Calculated properties

We ran VASP (PBEsol with hybrid band edges) on cubic-phase AlN containing 10^19 Mg atoms/cm³ after growth at 750 °C with anion share 1 and found that its EA − EV is 0.444 eV.